[PBEsol] ORbTeY (space group Pmm2): lattice constant a = 3.880 Å, lattice constant b = 5.334 Å, lattice constant c = 6.303 Å, density = 4.048 g/cm³, mean distance to the nearest neighbour = 2.537 Å, shortest distance from Y to its first shell of neighbours = 2.139 Å
[MACE-MPA-0 (machine-learned potential)] Ca2O6SnTa (space group P4/mmm) (remark: without LO-TO splitting): top optical phonon = 650 cm-1
[PBE] Si2VZr (space group Pmmm): density = 5.271 g/cm³, mean distance to the nearest neighbour = 2.648 Å, lattice constant a = 3.624 Å, lattice constant b = 3.862 Å, lattice constant c = 4.465 Å, mean distance from the V site to its 12 nearest neighbours = 2.825 Å
[PET-OMAD-S (machine-learned potential)] HfZn3 (space group Pm-3m) (remark: without LO-TO splitting): top optical phonon = 165 cm-1